Computed values

MACE-MPA-0 (machine-learned potential) run on Pd3CuZn2 [#123] (remark: doubtful: the cell is unstable against strain in DFT) finished: c44 = 81.73 GPa, Poisson's ratio (Voigt–Reuss–Hill average) = 0.382
LDA run on In6AlP7 [I-4m2] (remark: doubtful: it includes the strain energy of another functional's geometry) finished: enthalpy of formation = -0.26 eV per atom
LDA run on RhPSe [#198] finished: volume per atom = 15.8 A^3/atom
HSE06 run on CoNi2Ga [#123], uniaxial strain ∥ [001]: -1% (remark: doubtful) finished: volume per atom = 11.7 A^3/atom
rev-vdW-DF2 run on LiTlO [#166] finished: me* = 0.90 m0
HSEsol run on Mg4ZnS3Se2 [#160] finished: calculated VBM–CBM gap = 3.20 eV
r2SCAN+rVV10 run on ZrTiGeS6 [#156] finished: enthalpy of formation = -1.25 eV per atom
r2SCAN+rVV10 run on AlBN2 [Pm], +2% uniaxial strain along [100], other dimensions held finished: energy relative to the unstrained structure = 2.980 meV atom⁻¹, uniaxial stress σ (positive in tension) = 4.957 GPa
PBEsol run on Y2Zr3Zn2 [R3m] finished: lowest Γ-point phonon frequency excluding acoustic modes (imaginary reported as negative) = 72.83 cm-1
PET-OMAD-S (machine-learned potential) run on Rh5Zn [#65] finished: enthalpy of formation = -0.08 eV per atom
BLYP run on BaMgAg [#187] finished: lowest Γ-point phonon frequency excluding acoustic modes (imaginary reported as negative) = 65.53 cm-1
r2SCAN run on Fr2Ga2As2O [#12] finished: lowest Γ-point phonon frequency excluding acoustic modes (imaginary reported as negative) = 37.70 cm-1